crystal  symmetry  observed  functional  remark  formation energy per atom [eV/atom]
Co3Au3Sn2  Amm2  -  r²SCAN+rVV10  doubtful: it includes the strain energy of another functional's geometry  0.19
BiMnO₃  P4mm  -  DFT-PBE  -  -1.37
Nb₂O₅  Cmmm  Nb2O5 (phase not stated): formation enthalpy -442 kcal/mol  DFT (LDA)  doubtful: it includes the strain energy of another functional's geometry  -3.00
CuPt-ordered InAlP2  R3m  -  PET-OMat-S (machine-learned potential)  -  -0.40